At the r2SCAN shifted to the HSE06 gap level, Rb₂CmF₆ (P6̄2m) shows a 589 nm refractive index of 1.40.
At the r2SCAN+rVV10 shifted to the HSE06 gap level, Rb8Br4Cl3 (C2/m) shows a refractive index n at 19° from [100] (λ = 589 nm) of 1.30, a refractive index n_b at 589 nm of 1.34 and a refractive index n for 589 nm light polarised at 26° to the c axis of 1.54.
According to r2SCAN shifted to the HSE06 gap, O₄PaSr₂ (Pbam) has a 589 nm refractive index of 1.54.
At the r2SCAN shifted to the HSE06 gap level, CdIrO₆Sr₃ (R3̄c) shows a 589 nm refractive index of 1.04.
According to r2SCAN+rVV10 shifted to the HSE06 gap, AuBr₂Cl₄CuRb₂ (I4/mmm) has a 589 nm refractive index of 1.41.
At the r2SCAN+rVV10 shifted to the HSE06 gap level, TeV (P4/nmm) shows a refractive index for 589 nm light polarised normal to the c axis of 6.02 and a refractive index along the c axis at 589 nm of 3.56.
According to r2SCAN shifted to the HSE06 gap, AgO₄S (P1̄) has a 589 nm refractive index of 4.20.
At the r2SCAN+U+rVV10 shifted to the HSE06 gap level, AmCr₂F₁₂ (P1̄) shows a 589 nm refractive index of 1.38.
According to r2SCAN+U shifted to the HSE06 gap, BaFe₂O₅Y (P4/mmm) has a 589 nm refractive index of 1.87.
At the r2SCAN+U+rVV10 shifted to the HSE06 gap level, Cs₂I₄Ni (P4/mmm) shows a refractive index for 589 nm light polarised normal to the c axis of 2.01 and a refractive index along the c axis at 589 nm of 1.74.
At the r2SCAN shifted to the HSE06 gap level, Cu₂F₇Fr₂ (C2/m) shows a 589 nm refractive index of 1.27.
At the r2SCAN shifted to the HSE06 gap level, Na₃O₅Os (P3₁21) shows a 589 nm refractive index of 1.97.
According to r2SCAN+U+rVV10 shifted to the HSE06 gap, Br₆Fe₂Li (C2/c) has a 589 nm refractive index of 0.70 and an ideal PCE at 0.5 μm absorber thickness (direct transitions only) of 20.9 %.
At the r2SCAN+rVV10 shifted to the HSE06 gap level, Br₃Ce (Cmcm) shows a refractive index along the a axis at 589 nm of 1.97, a refractive index n_b at 589 nm of 1.89 and a refractive index along the c axis at 589 nm of 1.95. In experiments on Br3Ce (P63/m), the refractive index is 2.09 (at 380 nm).
According to r2SCAN+U+rVV10 shifted to the HSE06 gap, Cl₁₄Co₃Rb₆ (P1) has a refractive index at 589 nm nearly normal to the bc plane of 1.84, a refractive index n for 589 nm light polarised at 9° to the c axis of 1.89 and a RI at 589 nm (vibration direction 22° from b) of 1.94.
According to r2SCAN+rVV10 shifted to the HSE06 gap, Br₅CuK₂ (I4mm) has a 589 nm refractive index of 1.03.